Simulation summary

PET-OMat-S (machine-learned potential) predicts that intermetallic HfRhAu₂ (No. 123) has a Hill-averaged shear modulus G_H of 30.96 GPa, an E_VRH of 87.71 GPa, a single-crystal elastic constant C11 of 223.5 GPa, a single-crystal elastic constant C12 of 139.0 GPa, a single-crystal elastic constant C13 of 164.9 GPa and a single-crystal elastic constant C33 of 195.5 GPa.
PET-OMat-S (machine-learned potential) gives the barium lead selenide BaPbSe₂ (No. 123) a Hill-averaged shear modulus G_H of 21.47 GPa, an E_VRH of 54.36 GPa, a single-crystal elastic constant C11 of 66.46 GPa, a single-crystal elastic constant C12 of 36.52 GPa, a single-crystal elastic constant C13 of 12.55 GPa and a single-crystal elastic constant C33 of 92.51 GPa.
LDA predicts that the scandium rhodium sulfide ScRhS (No. 216) has a Hill-averaged shear modulus G_H of 37.25 GPa, an E_VRH of 102.9 GPa, a single-crystal elastic constant C11 of 179.1 GPa, a single-crystal elastic constant C12 of 127.7 GPa, a single-crystal elastic constant C44 of 47.79 GPa and an isotropic Poisson ratio (VRH) of 0.382.
PET-OMAD-S (machine-learned potential) gives intermetallic LaIrAl₅ (No. 123) a Hill-averaged shear modulus G_H of 62.38 GPa, an E_VRH of 153.7 GPa, a single-crystal elastic constant C11 of 185.3 GPa, a single-crystal elastic constant C12 of 43.10 GPa, a single-crystal elastic constant C13 of 52.21 GPa and a single-crystal elastic constant C33 of 196.9 GPa.
PET-OMat-S (machine-learned potential) predicts that Mg2Si2P3As (C2) has a Hill-averaged shear modulus G_H of 31.79 GPa, an E_VRH of 82.37 GPa, an isotropic Poisson ratio (VRH) of 0.296, a polycrystalline longitudinal sound velocity of 6.508 km/s, a transverse sound velocity v_t of the polycrystalline aggregate of 3.505 km/s and a Debye temperature derived from elastic moduli of 416.6 K.
SevenNet-l3i5 (machine-learned potential) predicts that Zn2AlBiO6 (R3) has a Hill-averaged shear modulus G_H of 68.17 GPa, an E_VRH of 179.8 GPa, a single-crystal elastic constant C11 of 283.9 GPa, a single-crystal elastic constant C12 of 135.3 GPa, a single-crystal elastic constant C13 of 106.8 GPa and a single-crystal elastic constant C33 of 237.1 GPa.
PET-MAD-S 1.6 (machine-learned potential) predicts that FSeY (No. 187) has a Hill-averaged shear modulus G_H of 47.84 GPa, an E_VRH of 122.6 GPa, a single-crystal elastic constant C11 of 183.0 GPa, a single-crystal elastic constant C12 of 94.24 GPa, a single-crystal elastic constant C13 of 36.44 GPa and a single-crystal elastic constant C33 of 157.2 GPa.
PBEsol predicts that ordered Ge₀.₂Si₀.₈ (No. 12) has a Hill-averaged shear modulus G_H of 59.89 GPa, an E_VRH of 146.7 GPa, an isotropic Poisson ratio (VRH) of 0.225, a theoretical Vickers hardness (H_v, empirical model) of 9.043 GPa and a polycrystalline longitudinal sound velocity of 7.505 km/s. In the lab, Ge0.2Si0.8 (alloy, Fd-3m) shows a Young's modulus of 141 GPa (polycrystal, n-type, spark plasma sintered, nanoindentation), a Poisson's ratio of 0.235 (polycrystal, n-type, ball milled and hot pressed) and a nanoindentation hardness of 13.7 GPa (polycrystal, n-type, ball milled, spark plasma sintered).